Zr2O (P312), neutral O vacancy (site 1 of 5), 36-atom cell, Zr-rich; vdW-DF3-opt1 (remark: doubtful: it includes the strain energy of another functional's geometry); energy of formation -0.27 eV
La2Ir4GaSi3 (P-4m2, No. 115), neutral silicon vacancy defect (VSi) (5-fold site), 30-atom host supercell, chemical potentials taken from the elemental phases; r²SCAN; energy of formation 3.49 eV